DFT results

Na4CuNi2MnF12 (No. 9); r²SCAN; ΔHf -2.59 eV atom⁻¹
copper iron rhodium oxide (Cu5FeRh6O13) (No. 156); r2SCAN+U; shear modulus μ 49 GPa; elastic modulus (E) 134 GPa